{"compound": "copper gold aluminum sulfide CuAuAl₂S₄", "space_group": "I-4, #82", "method": "DFT (PBEsol)", "lowest zone-center optical phonon frequency (negative if imaginary) [1/cm]": 23.34}
{"compound": "GaAlNP", "space_group": "P3m1, #156", "system": "uniaxial strain ε = +4.5% along [0001]", "method": "hybrid DFT (HSE06)", "calculated band gap [eV]": 0.00}
{"compound": "indium aluminum antimonide InAl₃Sb₄", "space_group": "Amm2, #38", "method": "DFT (r2SCAN)", "atomic volume [Å³ per atom]": 30.9}
{"compound": "β-Ge₃N₄", "system": "(10-10) in-plane biaxial strain of -2%", "method": "evGW0@r2SCAN", "calculated band gap [eV]": 4.41}
{"compound": "HgCu₄ intermetallic", "space_group": "I4/m, #87", "method": "hybrid DFT (HSE06)", "lowest zone-center optical phonon frequency (negative if imaginary) [1/cm]": 99.09}
{"compound": "beryllium zinc telluride BeZnTe₂", "space_group": "R3m, #160", "system": "(0001) in-plane biaxial strain of +4.5%", "method": "DD-PBE0", "calculated minimum vertical band gap [eV]": 2.215}
{"compound": "zinc-blende AlP", "space_group": "F-43m", "method": "PET-MAD-S 1.6 (machine-learned potential)", "atomic volume [Å³ per atom]": 20.5}
{"compound": "AsNO", "space_group": "P3₂, #145", "method": "DFT (r2SCAN)", "ε_s": 8.7}
{"compound": "W₃S₈O", "space_group": "Cmmm, #65", "system": "at 8 GPa", "method": "vdW-DF-cx", "electronic density of states near the Fermi level (within about 0.4 eV) [states/eV per atom]": 0.556}
{"compound": "copper aluminum tungsten oxide CuAlW₂O₈", "space_group": "C2/c, #15", "method": "DFT (PBEsol)", "B_0 [GPa]": 176}
{"compound": "Hf₄C₂SiSn", "space_group": "P-6m2, #187", "method": "PET-OMAD-S (machine-learned potential)", "B_0 [GPa]": 146}
{"compound": "Ti₄Al₃ intermetallic", "space_group": "P6/mmm, #191", "method": "HSE12s+SOC", "calculated band gap [eV]": 0.00}